Calculated properties

Al(N(CH3)2)2Cp adsorbed on Al/Cu-terminated θ-CuAl2(101) was studied in rev-vdW-DF2 (remark: the surface itself rearranges), where its nearest surface Cu distance from adsorbate Al equals 2.38 Å, its shortest bond from adsorbate Al to surface Al equals 2.84 Å, its nearest surface Al distance from adsorbate N equals 2.04 Å, its nearest surface Al distance from adsorbate C equals 2.43 Å, its intra-adsorbate Al–N bond length equals 2.02 Å and its maximum C-N bond length within the adsorbate equals 1.49 Å.